Formula  System  Method  Remark  Result
near-interface Al_Si in SiO2/4H-SiC (polar faces)  0.6 Å into the 4H-SiC from interface 1, the Si face, (0001), of 4H-SiC against SiO2, at a site bonded to 3 C + 1 O  HSE  one site in one model  net spin moment, q = 0 1 μ_B; nearest-neighbor distance of the Al atom, to O, charge state 0 1.738 Å; Q(Al) from IAO analysis, charge state 0 0.98 e; Hirshfeld spin on the main spin-bearing atom, C, q = 0 0.29 μ_B
H-decorated O vacancy near the interface of amorphous HfO2 on amorphous SiO2  2.0 Å into the amorphous HfO2 from interface 1  HSE  one site in one model  net spin moment, q = -2 1 μ_B; nearest-neighbor distance of the H atom, to Hf, charge state -2 1.847 Å; Q(H) from IAO analysis, charge state -2 -0.21 e; Hirshfeld spin on the main spin-bearing atom, Hf, q = -2 0.30 μ_B